{"compound": "Cs3H2F", "space_group": "No. 139", "system": "(110) surface, 12.2-Å-thick slab", "method": "TM", "remark": "doubtful: it includes the strain energy of another functional's geometry", "E_surf [J/m2]": 0.14}